Simulation summary

compound	space group	case	theory	remark	surface energy [J/m²]
C49 TiSi2	Cmcm	(001) surface, 7.1 Å film	r2SCAN meta-GGA	doubtful: it includes the strain energy of another functional's geometry	1.7